First-principles data

Q: What does r2SCAN+rVV10 give for anatase TiO2 with 1 Sc for Ti and 1 Sb for Ti in 8 formula units (lowest arrangement found, stress-free, space group Cm) (remark: not checked against measurements)?
A: The effective coordination number (ECN) of scandium is 5.9, the maximum scandium offset with respect to its site in the ideal structure is 0.06 angstrom, the average bond length at the Sb sites is 1.972 angstrom, the shortest Sb bond length is 1.958 angstrom, the effective coordination number (ECN) of antimony is 6 and the maximum antimony offset with respect to its site in the ideal structure is 0.04 angstrom.

Q: What does r2SCAN+rVV10 give for the polar Pca2₁ phase of ZrO2 with 6.25 cat.% Sc and compensating vacancies on 1.56% of O sites (film orientation (111), +1% biaxial strain, Zr30Sc2O63 simulation cell, one quasi-random structure)?
A: The effective CN of Sc is 6.1, the d_mean(Sc), bond length is 2.142 angstrom, the effective CN of Zr is 6.6, the d_mean(Zr), bond length is 2.147 angstrom, the effective CN of O is 3.4 and the d_mean(O), bond length is 2.147 angstrom.

Q: What does r2SCAN+rVV10 give for Hf0.5Zr0.5O2, tetragonal, S.G. P42/nmc, cation sites 12.5% Sc and 12.5% Ta (cell and ions relaxed to zero stress, single Hf12Zr12Sc4Ta4O64 SQS cell)?
A: The effective CN of Sc is 6.2, the d_mean(Sc), bond length is 2.148 angstrom, the effective CN of Hf is 6.6, the d_mean(Hf), bond length is 2.133 angstrom, the effective CN of Zr is 6.5 and the d_mean(Zr), bond length is 2.140 angstrom.

Task: estimate the r2SCAN+rVV10 result for the non-polar Pbcn phase of HfO2 with 3.12% of the cations replaced by Sc and 3.12% by Nb (cell and ions relaxed to zero stress, single Hf30ScNbO64 SQS cell).
Answer: effective CN of Sc 5.9, d_mean(Sc), bond length 2.106 angstrom, effective CN of Hf 5.8, d_mean(Hf), bond length 2.080 angstrom, effective CN of Nb 5.7 and d_mean(Nb), bond length 1.985 angstrom

Task: estimate the r2SCAN+rVV10 result for polar orthorhombic (Pca21) Hf0.5Zr0.5O2 with Sc on 12.5% of the cation sites and compensating vacancies on 3.12% of the O sites ((111) film at 0% biaxial strain, one quasi-random Hf14Zr14Sc4O62 cell).
Answer: effective CN of Sc 6.2, d_mean(Sc), bond length 2.137 angstrom, effective CN of Hf 6.6, d_mean(Hf), bond length 2.127 angstrom, effective CN of Zr 6.5 and d_mean(Zr), bond length 2.139 angstrom

Q: What does r2SCAN+rVV10 give for the tetragonal (P42/nmc) phase of ZrO2 with cation-site Sc on 6.25% of cation sites and anion-site F on 3.12% of anion sites (cell and ions relaxed to zero stress, single Zr30Sc2O62F2 SQS cell)?
A: The effective CN of Sc is 6.1, the d_mean(Sc), bond length is 2.120 angstrom, the effective CN of Zr is 6.7, the d_mean(Zr), bond length is 2.154 angstrom, the effective CN of O is 3.3 and the d_mean(O), bond length is 2.151 angstrom.

Q: What does r2SCAN+rVV10 give for monoclinic ZrO2, space group P21/c, doped with scandium (18.8% of cation sites) and containing 4.69% compensating oxygen vacancies (cell and ions relaxed to zero stress, single Zr26Sc6O61 SQS cell)?
A: The effective CN of Sc is 6.0, the d_mean(Sc), bond length is 2.121 angstrom, the effective CN of Zr is 6.5, the d_mean(Zr), bond length is 2.133 angstrom, the effective CN of O is 3.4 and the d_mean(O), bond length is 2.131 angstrom.

Task: estimate the r2SCAN+rVV10 result for scandium-doped tetragonal HfO2 (space group P42/nmc) with Sc on 6.25% of its cation sites and compensating vacancies on 1.56% of its O sites (in-plane lattice fixed to the polar phase's (001) plane at 0% biaxial strain, most stable orientation of this phase, one Hf30Sc2O63 special quasirandom structure) (remark: the tetragonal cell is distorted, and is tetragonal only on average).
Answer: effective CN of Sc 6.0, d_mean(Sc), bond length 2.133 angstrom, effective CN of Hf 6.6, d_mean(Hf), bond length 2.131 angstrom, effective CN of O 3.4 and d_mean(O), bond length 2.131 angstrom

Task: estimate the r2SCAN+rVV10 result for monoclinic HfO2, space group P21/c, with Sc on 6.25% and W on 3.12% of cation sites (cell and ions relaxed to zero stress, single Hf29Sc2WO64 SQS cell).
Answer: effective CN of Sc 6.4, d_mean(Sc), bond length 2.142 angstrom, effective CN of Hf 6.7, d_mean(Hf), bond length 2.124 angstrom, effective CN of W 6.3 and d_mean(W), bond length 1.968 angstrom

Task: estimate the r2SCAN+rVV10 result for wurtzite-type GaN with scandium on 25% of the cation sites, filling adjoining basal planes sequentially (Ga36Sc12N48 supercell, cell shape and volume relaxed to zero stress).
Answer: effective CN of Sc 3.9, d_mean(Sc), bond length 2.040 angstrom, effective CN of Ga 4.0, d_mean(Ga), bond length 1.966 angstrom, effective CN of N 4.0 and d_mean(N), bond length 1.982 angstrom

Task: estimate the r2SCAN+rVV10 result for non-polar orthorhombic (Pbcn) HfO2 with Sc on 6.25% of the cation sites, compensating vacancies on 1.56% of the O sites and uncompensated vacancies on 3.12% of the O sites (stress-free, one quasi-random Hf30Sc2O61 cell).
Answer: effective CN of Sc 5.4, d_mean(Sc), bond length 2.081 angstrom, effective CN of Hf 5.6, d_mean(Hf), bond length 2.077 angstrom, effective CN of O 2.9 and d_mean(O), bond length 2.078 angstrom

Q: What does r2SCAN+rVV10 give for tetragonal (P42/nmc) Hf0.25Zr0.75O2 with Sc on 6.25% of the cation sites and compensating vacancies on 1.56% of the O sites (stress-free, one quasi-random Zr23Hf7Sc2O63 cell)?
A: The effective CN of Sc is 6.4, the d_mean(Sc), bond length is 2.151 angstrom, the effective CN of Zr is 6.8, the d_mean(Zr), bond length is 2.159 angstrom, the effective CN of Hf is 6.6 and the d_mean(Hf), bond length is 2.136 angstrom.

Task: estimate the r2SCAN+rVV10 result for m-Hf0.5Zr0.5O2 (space group P21/c) with substitutional Gd at 6.25% and Sc at 6.25% of cation sites plus charge-compensating vacancies at 3.12% of O sites (cell and ions relaxed to zero stress, single Hf14Zr14Gd2Sc2O62 SQS cell).
Answer: effective CN of Sc 5.9, d_mean(Sc), bond length 2.134 angstrom, effective CN of O 3.4 and d_mean(O), bond length 2.134 angstrom

Task: estimate the r2SCAN+rVV10 result for rutile TiO2 with 2 Sc_Ti and 1 V_O per 8-f.u. cell (lowest arrangement found, (110) film clamped to the lattice of RuO2, space group Imm2) (remark: not checked against measurements; for one orientation of the dopants).
Answer: effective coordination number (ECN) of scandium 6, maximum scandium offset with respect to its site in the ideal structure 0.09 angstrom and maximum oxygen offset with respect to its site in the ideal structure 0.16 angstrom

Task: estimate the r2SCAN+rVV10 result for Sc-substituted Pbca HfO2 (antipolar orthorhombic), Sc/(all cations) = 12.5%, compensating O vacancy site fraction = 3.12% (cell and ions relaxed to zero stress, single Hf28Sc4O62 SQS cell).
Answer: effective CN of Sc 6.3, d_mean(Sc), bond length 2.139 angstrom, effective CN of Hf 6.6, d_mean(Hf), bond length 2.121 angstrom, effective CN of O 3.4 and d_mean(O), bond length 2.123 angstrom

Q: What does r2SCAN+rVV10 give for Sc/Ta co-substituted Pca2₁ Hf0.5Zr0.5O2 (Sc on 6.25% of cation sites, Ta on 6.25% of cation sites) (cell and ions relaxed to zero stress, single Hf14Zr14Sc2Ta2O64 SQS cell)?
A: The effective CN of Sc is 6.6, the d_mean(Sc), bond length is 2.154 angstrom, the effective CN of Hf is 6.7, the d_mean(Hf), bond length is 2.130 angstrom, the effective CN of Zr is 6.8 and the d_mean(Zr), bond length is 2.143 angstrom.